Computed values

We ran r2SCAN on orthorhombic Cd3 P1 Sb1 in Cmme, orthorhombic (constrained to the Cd₃PAs lattice) and found that its theoretical band gap is 0.00 eV.